Computed values

DFT (r2SCAN) predicts that La2Ru3RhGe4 in P-4m2 has a volume of 19 Å³/atom.

DFT (r2SCAN) predicts that SnIrMnTi in F-43m, cubic has a calculated band gap of 0.0 eV.